HfNbC2 (space group Pmmm), +0.8% biaxial epitaxial strain on (100), i.e. {110} referred to the cubic parent cell by DFT (PBE) -> unit-cell parameter a 3.212 angstrom, b lattice parameter 3.253 angstrom, c 4.589 angstrom
GeSi2N4 (space group Pm), C substitutional on N (CN) (site 4 of 8), 4.17% C substitution by DFT (PBEsol) -> unit-cell parameter a 7.758 angstrom, b lattice parameter 2.975 angstrom, c 7.765 angstrom, mean distance between the dopant and its 3 nearest neighbours 1.833 angstrom, per-atom volume change ΔV/V0 0.749 %